Computed values

Crystal & Space group & System & Method & Remark & ω$_{max}$(Γ) [cm^-1] \\
\hline
LaAu & Cmcm & +1% biaxial strain in the (001) plane, other dimensions held & PET-OMat-S (machine-learned potential) & without LO-TO splitting & 106 \\
ZnGeO$_2$ & Cmc2$_1$ & - & MACE-MPA-0 (machine-learned potential) & without LO-TO splitting & 521 \\
PbHfO$_3$ & Pm-3m & in the unit cell of PbTiO$_3$ & DFT-PBE & without LO-TO splitting & 782 \\
Cd$_2$SeTe & R3m & - & PBEsol+D3(BJ) & without LO-TO splitting & 186 \\
In$_3$PAs$_2$ & Imm2 & - & GFN1-xTB (tight binding) & without LO-TO splitting & 326 \\
Al$_2$PAs & R3m & - & RPBE & without LO-TO splitting & 402 \\
NaSrIn$_3$P$_4$ & P-43m & - & MACE-MPA-0+D3(BJ) (machine-learned potential) & without LO-TO splitting & 367 \\
AlMoN$_2$ & P-3m1 & in the unit cell of CrMoN$_2$ & PET-OMat-S (machine-learned potential) & without LO-TO splitting & 714 \\